Calculated properties

Task: estimate the r2SCAN+U result for inverse spinel nickel(II) aluminate (#74).
Answer: mean Bader atomic volume of nickel 8.0 Å³, mean Bader atomic volume of aluminum 3.5 Å³ and mean Bader atomic volume of oxygen 12.5 Å³

Q: What does r²SCAN give for Zn2In3Ga7 (P2/m)?
A: The 400–700 nm absorption cross section per volume of a sphere in water in the small-particle limit is 5.4 μm²/μm³ and the 700–1350 nm absorption cross section per volume of a sphere in water in the small-particle limit is 1.3 μm²/μm³.

Task: estimate the r²SCAN result for SrAlSi (#187).
Answer: ⟨ε2^inter⟩ (800–2500 nm) 8.1

Task: estimate the r²SCAN result for Sc2AuZn (#123).
Answer: Im ε_inter at ħω = 3 eV 9.6 and Im ε_inter at ħω = 5 eV 8.0

Task: estimate the r2SCAN+rVV10 result for C14H15Cl2N3Zn (P-1).
Answer: nearest-neighbour bond length d(H–C) 1.08 Å, nearest-neighbour bond length d(N–C) 1.30 Å, nearest-neighbour bond length d(N–Zn) 2.03 Å and nearest-neighbour bond length d(Zn–Cl) 2.19 Å

Task: estimate the r2SCAN+rVV10 shifted to the HSE06 gap result for CsP5 (#26).
Answer: refractive index for 589 nm light polarised parallel to the a-axis 3.09, refractive index along the b axis at 589 nm 2.71 and refractive index for 589 nm light polarised parallel to the c-axis 3.48

Task: estimate the r2SCAN+rVV10 result for Ga2AsSe4 (#126).
Answer: elastic tensor component C11 59.6 GPa, elastic tensor component C12 4.3 GPa, elastic tensor component C13 13.8 GPa, elastic tensor component C33 101 GPa, elastic tensor component C44 19.1 GPa and elastic tensor component C66 18.9 GPa

Q: What does r²SCAN give for TlAg2AuF8 (#2)?
A: The main component Vzz of the EFG tensor at Tl is 31.2 ×10²¹ V/m², the ηQ(Tl) is 0.68, the main component Vzz of the EFG tensor at Ag is 2.94 ×10²¹ V/m² and the ηQ(Ag) is 0.72.